DFT results

formula	space group	theory	result	experiment
ZnNi4Zr	F-43m, cubic	DFT (r2SCAN)	density 8.60 g/cm³; energy above competing phases -21 meV/atom; cohesive energy 4.70 eV/atom; states at Fermi level 0.57 per eV per atom	-
AuCsCl2	R-3m, rhombohedral	r2SCAN+rVV10	energy of formation -1.32 eV per atom	-
Pd2BiO4	P-1, triclinic	DFT (r2SCAN)	density 8.93 g/cm³; energy above competing phases -35 meV/atom; cohesive energy 3.98 eV/atom; states at Fermi level 0.25 per eV per atom	-
lanthanum tantalum oxynitride	Pna21, orthorhombic	DFT-PBE	density 8.96 g/cm³; energy above competing phases -45 meV/atom; cohesive energy 7.17 eV/atom	-
NiSrTeO6	R3, rhombohedral	r2SCAN+U	volume 14.1 Å³ per atom	-
Ti3Li4O8	C2, monoclinic	r2SCAN+U	density 3.51 g/cm³	-
Al9O3N7	R3m, rhombohedral	DFT (r2SCAN)	density 3.33 g/cm³; cohesive energy 5.85 eV/atom	Al9O3N7 (27R, R-3m): density = 3.306 g/cm³ (calculated from lattice parameters)
CPNCl2	Pnma, orthorhombic	r2SCAN+D4	volume 22.1 Å³ per atom	-